DFT (PBEsol) gives Al₃NdNiPd (P6₃/mmc) (-1.5% biaxial strain in the (0001) plane, other dimensions held) a largest spin moment on one atom of 2.992 μB and a mean in-plane stress, positive in tension of -3.976 GPa.

r2SCAN meta-GGA predicts that Cr₃O₈Tl₂V (R3̄m) has a largest spin moment on one atom of 3.010 μB.